Simulation summary

Ba2AuAs2 (C2/m); r2SCAN+rVV10; states at the Fermi level per eV per atom of its element (Ba 5d) 0.027; states at the Fermi level per eV per atom of its element (Au 5d) 0.013; states at the Fermi level per eV per atom of its element (As 4s) 0.009; states at the Fermi level per eV per atom of its element (As 4p) 0.041
DyGeMn (Pnma, #62); r²SCAN; states at the Fermi level per eV per atom of its element (Dy 5d) 1.17; states at the Fermi level per eV per atom of its element (Mn 3d) 0.89; states at the Fermi level per eV per atom of its element (Ge 4s) 0.013; states at the Fermi level per eV per atom of its element (Ge 4p) 0.17